Formula	Space group	Functional	Calculated E_gap [eV]	expt.
akimotoite (magnesium metasilicate)	R-3	GLLB-SC	9.48	MgSiO3 (enstatite, Pbca): band gap 8.8 eV (300 K, normal-incidence specular reflectance)